[DFT (PBEsol)] Y2SnSe4 in C2/m: mean atomic volume = 28.7 Å3/atom